Simulation summary

Li12N39Zr26 (space group P-3), (0001) slab | r2SCAN meta-GGA | surface energy σ 0.7 J/m2
NaBa4SiS4 (space group C2) | r2SCAN meta-GGA | mean atomic volume 32 Å3/atom